First-principles data

the oxygen vacancy with an added hydrogen atom near the interface of amorphous SiO2 deposited on monolayer MoS2 (in the amorphous SiO2, 1.8 Å away from interface 1) was studied in HISS (remark: one site in one model; includes a wider rearrangement of the stack; the same calculation in HSE06 missed its lab check), where its ε(+1/0) − E_VBM (monolayer MoS2) equals 1.87 eV.
Within HISS, Hf_Mo near the a-HfO2/monolayer MoS2 interface (3.0 Å deep in single-layer MoS2 (interface 2), S-coordinated site, CN = 6) (remark: one site in one model; a broken-symmetry spin state) is found to have an ε(+1/0) − E_VBM (monolayer MoS2) of 0.18 eV and an ε(0/-1) − E_VBM (monolayer MoS2) of 0.71 eV.